DFT results

Zr-Al-Sn compound Zr5Al2Sn (space group Fmmm, #69), Sn_Zr× defect (14-fold site), 32-atom cell, from the pure elements / r²SCAN-L (remark: doubtful: it includes the strain energy of another functional's geometry) / formation energy 0.31 eV
Ni-Sn compound NiSn3 (space group P6_3/m, #176), (0001)-oriented surface, 7.9 Å film / rVV10 (remark: doubtful: it includes the strain energy of another functional's geometry) / surface energy per unit area 0.67 J/m^2
CsAuSe3 (cesium gold selenide) (space group C2/c, #15), (001)-oriented surface, 3.5 Å film / HISS+SOC / EA 2.54 eV
NiAgCu2 (space group R3m), (11-20) surface, 3.9 Å film / DFT-HSE06 / net spin moment 0.24 μB per atom
CaPb2SnTe4 (calcium lead tin telluride) (space group P2/m, #10) / DFT-r2SCAN / average volume per atom 33.9 Å³ per atom
Nb-Rh-Cu-In compound NbRhCuIn (space group F-43m, #216) / DFT-PBEsol / calculated highest occupied to lowest unoccupied eigenvalue gap 0.058 eV
Bi2Se3O10 (space group C2/c, #15), Co_Bi defect, 1 in 4 / r²SCAN+rVV10 / total spin magnetic moment of the cell 4 μ_B / maximum local spin moment 2.951 μ_B
Zr-Ta-Ir compound Zr2Ta3Ir (space group P6_3/mmc, #194), (10-10)-oriented surface, 4.8 Å film / r²SCAN+SOC / average DOS within approximately ±0.2 eV of the Fermi level 1.332 states/eV per atom
Mg2YGe2 (magnesium yttrium germanide) (space group I4/mmm, #139) / DFT-r2SCAN / average DOS within approximately ±0.4 eV of the Fermi level 0.382 states/eV per atom
TiC2O6 (space group P2_1/c, #14), Zr_Ti defect, 1 in 4 / DFT-HSE06 / calculated max. energy gap near EF 3.608 eV / calculated highest occupied to lowest unoccupied eigenvalue gap 3.608 eV
Ca-Y compound CaY8 (space group I4/mmm, #139) / r²SCAN+SOC (remark: doubtful: it includes the strain energy of another functional's geometry) / ΔEf 0.08 eV atom⁻¹
CoNi5 (space group P-6m2) / MEAM (force field) / elastic stiffness constant C44 76.80 GPa / ν (Hill average) 0.295 / longitudinal wave speed cL in a polycrystal 6.018 km/s / isotropic aggregate VS 3.245 km/s / ΘD (elastic) 485.5 K
Rb2PtH6 (space group Fm-3m) / DD-RSH-CAM / calculated max. energy gap near EF 6.646 eV / calculated highest occupied to lowest unoccupied eigenvalue gap 6.646 eV
NaLiNb2Se4 (sodium lithium niobium selenide) (space group P-3m1, #164), (10-10)-oriented surface, 6.1 Å film / DFT-HSE06 / calculated smallest valence-to-conduction band gap at the same k-point 0.527 eV
GdFeO3-type bismuth manganite (100) surface, 5.6 Å film / DFT-HSE06 / net spin moment 0.80 μB per atom
ZrNi6Pt2 (space group Immm) / DFT-r2SCAN / ΔEf -0.26 eV atom⁻¹
SrCoZnP (strontium cobalt zinc phosphide) (space group P4/nmm, #129), (101)-oriented surface, 3.5 Å film / DFT-r2SCAN / degree of spin polarisation around EF -39.81 % / maximum local spin moment 0.600 μ_B
Mg2Si (magnesium silicide) (space group Pnma, #62), (010)-oriented surface, 6.3 Å film / DFT (LDA) / average DOS within approximately ±0.2 eV of the Fermi level 0.410 states/eV per atom
Ca3Pt4Si2 (calcium platinum silicide) (space group C2/m, #12), Va_Pt× defect (9-fold site), 27-atom cell / AM05 / average DOS within approximately ±0.4 eV of the Fermi level 0.474 states/eV per atom
Sr6NbO8 (strontium niobium oxide) (space group Fm-3m, #225) / DFT-PBEsol / average DOS within approximately ±0.4 eV of the Fermi level 0.388 states/eV per atom
YZr2N3 (yttrium zirconium nitride) (space group P-3m1, #164), (11-20)-oriented surface, 9.8 Å film / r²SCAN+SOC / average DOS within approximately ±0.2 eV of the Fermi level 0.329 states/eV per atom
V-Mn-Ga compound V5Mn6Ga (space group C2/m, #12), Cr_V defect (site 2 of 3), 1 in 10 / DFT-r2SCAN (remark: doubtful) / average DOS within approximately ±0.4 eV of the Fermi level 0.488 states/eV per atom / degree of spin polarisation around EF 17.07 % / total spin magnetic moment of the cell 9.588 μ_B / maximum local spin moment 3.236 μ_B
CsLa2CuSe4 (cesium lanthanum copper selenide) (space group Cmcm, #63), Va_La× defect, 32-atom cell, from the pure elements / MACE-MPA-0 (machine-learned potential) / formation energy 6.37 eV
Cs2PbCl2At2 (space group I4/mmm, #139), H_i× defect, 35-atom cell / DFT-HSE06 / total spin magnetic moment of the cell 1 μ_B